TaNbP2 in Pmm2 | DFT (r2SCAN) | formation energy: -1.05 eV atom⁻¹
PdIn2 in Immm | DFT (LDA) | DOS within ~0.2 eV of EF: 0.222 states/eV per atom | average Fermi velocity: 11.67 10⁵ m/s
Ni2OSI2 in Pmm2, sheared by +1.2% between the [010] and [001] axes | rev-vdW-DF2 | theoretical band gap Eg: 0.00 eV
GeSiO4 in P-6m2, at the lattice parameters of HfSiO4 | hybrid DFT (HSE06) | theoretical lowest direct bandgap: 3.245 eV